First-principles data

| compound | symmetry | theory | bulk modulus B0 [GPa] |
|---|---|---|---|
| ScCo₃B | Pm3̄m | DFT (PBEsol) | 204 |
| FrAgF₅ | C2/m | DFT (PBEsol) | 21 |
| TaNbN | P4/nmm | DFT-LDA | 286 |
| VMoIrAu | Pmmm | hybrid DFT (HSE06) | 279 |
| VCu3 | Fm-3m | SevenNet-l3i5 (machine-learned potential) | 153 |
| InGa₂BAs₄ | Cm | PET-OMat-S (machine-learned potential) | 64 |
| NaLa2InTe4 | P2/m | B3LYP | 25 |
| Ag₂ZnAsS₄ | I4̄2m | PET-OMAD-S (machine-learned potential) | 66 |
| Si2S3O | C2 | PET-OMAD-S (machine-learned potential) | 28 |
| RuAsSe | P21/c | DFT (r2SCAN) | 150 |
| V₃Te₂ | I4/mmm | rVV10 | 59 |
| In₄P₃Sb | Amm2 | PET-MAD-S 1.6 (machine-learned potential) | 58 |
| Ba₄Zn | I4/mmm | PET-OMAD-S (machine-learned potential) | 10 |
| Ag₂HgSnSe₂Te₂ | Fmm2 | PET-OMAD-S (machine-learned potential) | 46 |
| SnAu₂Sb | Pm | DFT (PBEsol) | 97 |
| Y₂InP | R3̄m | SevenNet-l3i5 (machine-learned potential) | 66 |